Simulation summary

Crystal  Symmetry  Method  Remark  Energy per atom referenced to the Cmc21 structure [meV atom⁻¹]
SnO  Pmn21  LDA (VWN)  doubtful: it includes the strain energy of another functional's geometry  -32.64